When the trigonal NiFeMn (11-20) surface (P3m1, no. 156) (d_slab = 6.1 Å) is calculated with DFT-PBE (remark: doubtful), the average DOS within approximately ±0.2 eV of the Fermi level is 1.589 states/eV per atom. We ran DFT-PBEsol on the tetragonal Mn2CsP2 (101) surface (I4/mmm, no. 139) (d_slab = 10.9 Å) and found that its average DOS within approximately ±0.2 eV of the Fermi level is 0.592 states/eV per atom, its spin polarization near the Fermi level is -39.96 % and its largest single-site spin moment (m_max) is 2.926 μB. When the C49 TiSi2 (100) surface (Cmcm, no. 63) (d_slab = 5.3 Å) is calculated with DFT-r2SCAN, the average DOS within approximately ±0.2 eV of the Fermi level is 0.843 states/eV per atom. We ran PBE+D3(BJ) on monoclinic Sn2NbSe6 (C2/m, no. 12) and found that its average DOS within approximately ±0.2 eV of the Fermi level is 0.264 states/eV per atom. When the tetragonal TlAuSe2 (100) surface (I-4m2, no. 119) (d_slab = 9.1 Å) is calculated with DFT (LDA) (remark: doubtful: the cells may differ in a second way, such as a distortion that only some of them made, so their differences needn't come from the stated change), the average DOS within approximately ±0.2 eV of the Fermi level is 0.403 states/eV per atom. We ran DFT-PBE on the tetragonal Nb2ZrCN2 (001) surface (I4/mmm, no. 139) (d_slab = 20.0 Å) and found that its average DOS within approximately ±0.2 eV of the Fermi level is 0.347 states/eV per atom. We ran DFT-PBEsol on the trigonal CrPdSb2 (10-10) surface (P-3m1, no. 164) (d_slab = 10.6 Å) and found that its average DOS within approximately ±0.2 eV of the Fermi level is 0.559 states/eV per atom, its spin polarization near the Fermi level is 10.33 % and its largest single-site spin moment (m_max) is 3.034 μB. We ran DFT (LDA) on the (110) surface of V2CN (P4/mmm) (4.1 Å film) and found that its average DOS within approximately ±0.2 eV of the Fermi level is 0.923 states/eV per atom.